Simulation summary

* GePb9 [R3m]: r2SCAN meta-GGA computed band gap E_g 0.00 eV
* ordered Mg2Ge0.5Sn0.5 [R-3m]: mTASK effective mass of electrons 0.23 m_0